MoOF4 on Zn-precovered Mo(110) (14.3 Zn/nm²), 1.12 nm² cell / rev-vdW-DF2 / shortest bond from adsorbate F to surface Zn 2.22 Å / Mo-F bond length within the adsorbate 1.96 Å / Mo-O bond length within the adsorbate 1.66 Å